Relaxed structures from a DFT study of Y on Zr's site next to a vacancy of O in HfZrO4 (Pc)

They can include metastable forms and reference structures, such as a clean host or a free molecule. Learned potentials proposed many of the starting structures, and made any amorphous part.

A periodic cell (Hf24O95YZr23, charge -2, net moment 1 μB), relaxed in HSE06:
143
Lattice="-5.2731 -10.1022 5.0861 -5.25 5.0511 -10.1482 5.2808 -5.0511 -10.1641" pbc="T T T"
Y -0.044 -1.298 -17.763
O -1.403 -4.89 -16.501
O -1.397 0.207 -16.464
O -0.744 -2.217 -15.813
Hf 0.213 -3.892 -15.271
Hf -2.437 -6.233 -15.224
Hf -2.423 -1.181 -15.23
O -3.811 -5.221 -13.958
O -1.179 -4.863 -13.971
O -3.83 -0.188 -13.976
O -1.174 0.173 -13.962
O -4.546 -7.895 -13.412
O -1.91 -7.215 -13.419
O -4.556 -2.872 -13.417
O 0.717 -2.882 -13.416
O -1.95 -2.149 -13.359
Zr -2.757 -8.903 -12.668
Zr -5.404 -6.228 -12.67
Zr -0.135 -6.221 -12.694
Zr -2.777 -3.858 -12.679
Zr 2.489 -3.869 -12.69
Zr -0.138 -1.199 -12.696
Zr -2.773 1.164 -12.726
O -3.95 -10.227 -11.361
O -1.367 -9.893 -11.404
O -4.038 -5.215 -11.403
O 1.226 -5.226 -11.414
O -1.402 -4.86 -11.418
O 3.858 -4.882 -11.445
O -4.015 -0.196 -11.427
O -1.395 0.189 -11.428
O -3.348 2.205 -11.006
O -3.348 -7.863 -10.87
O -5.966 -7.234 -10.867
O -0.709 -7.23 -10.874
O -3.338 -2.865 -10.853
O 1.93 -2.861 -10.872
O -5.973 -2.198 -10.876
O -0.701 -2.194 -10.872
Hf -2.436 -11.254 -10.151
Hf -5.074 -8.93 -10.151
Hf 0.189 -8.92 -10.158
Hf 2.832 -6.225 -10.153
Hf -2.435 -1.169 -10.16
Hf -2.447 -6.208 -10.142
Hf -5.077 -3.862 -10.119
Hf 0.192 -3.871 -10.141
Hf -5.007 1.204 -10.14
O -3.823 -10.282 -8.858
O -1.195 -9.92 -8.879
O 1.428 -5.252 -8.889
O -3.825 -5.227 -8.868
O -6.452 -4.877 -8.862
O -1.19 -4.869 -8.886
O 4.021 -4.826 -8.932
O -3.855 -0.214 -8.905
O -6.475 0.186 -8.92
O -1.189 0.153 -8.912
O 3.319 -7.294 -8.406
O -7.178 -7.244 -8.356
O -1.929 -12.282 -8.335
O -4.561 -7.923 -8.325
O 0.691 -7.935 -8.344
O -1.93 -7.231 -8.343
O -4.558 -2.863 -8.317
O 0.72 -2.873 -8.348
O -7.183 -2.182 -8.343
O -1.923 -2.186 -8.346
Zr -0.152 -11.297 -7.611
Zr -2.788 -8.917 -7.598
Zr 2.478 -8.925 -7.631
Zr -5.438 -6.244 -7.579
Zr -0.152 -6.238 -7.617
Zr -8.043 -3.864 -7.578
Zr -2.797 -3.851 -7.593
Zr 2.513 -3.892 -7.625
Zr -0.156 -1.174 -7.615
Zr -5.411 -1.118 -7.611
Zr -2.894 1.191 -7.606
O 1.227 -5.239 -6.358
O -1.412 -4.887 -6.352
O -4.042 -10.296 -6.324
O 1.212 -10.29 -6.338
O -1.415 -9.921 -6.33
O -9.335 -5.225 -6.318
O -4.057 -5.247 -6.325
O -6.705 -4.893 -6.308
O -3.974 -0.297 -6.283
O -1.364 0.175 -6.331
O -0.722 -12.297 -5.797
O -3.353 -7.913 -5.793
O 1.903 -7.91 -5.814
O -5.993 -7.257 -5.759
O -0.723 -7.25 -5.804
O -3.324 -2.905 -5.759
O 1.923 -2.861 -5.804
O -8.625 -2.841 -5.799
O -5.988 -2.204 -5.789
O -0.72 -2.217 -5.827
O -3.375 2.233 -5.806
Hf 0.169 -13.984 -5.055
Hf -2.449 -11.283 -5.061
Hf -5.094 -8.942 -5.065
Hf 0.183 -8.924 -5.076
Hf -2.457 -6.226 -5.075
Hf -5.1 -3.878 -5.063
Hf 0.187 -3.882 -5.098
Hf -2.428 -1.181 -5.074
Hf -7.763 -6.292 -4.991
O -3.826 -10.277 -3.8
O -1.195 -9.922 -3.804
O -3.823 -5.238 -3.797
O -9.044 -5.14 -3.811
O -6.437 -4.872 -3.781
O -1.196 -4.877 -3.831
O -3.816 -0.181 -3.79
O -1.186 0.169 -3.808
O -4.573 -7.932 -3.257
O -1.933 -7.239 -3.277
O -4.571 -2.866 -3.26
O 0.701 -2.87 -3.316
O -1.92 -2.187 -3.252
O -1.933 -12.265 -3.248
O -7.214 -7.188 -3.182
Zr -2.788 -8.919 -2.525
Zr -5.416 -6.239 -2.515
Zr -0.165 -6.226 -2.537
Zr -2.792 -3.867 -2.534
Zr -0.14 -1.191 -2.527
O -4.033 -10.297 -1.256
O -1.439 -4.901 -1.302
O -1.417 -9.91 -1.248
O -4.048 -5.232 -1.248
O -3.361 -7.909 -0.731
O -5.981 -7.228 -0.683
O -3.366 -2.853 -0.734
O -0.71 -2.195 -0.711
Hf -2.457 -11.285 0.006
Hf -5.097 -8.935 0
Hf -2.456 -6.222 0.001
O -3.827 -10.278 1.278
O -3.849 -5.238 1.272
O -4.575 -7.924 1.817
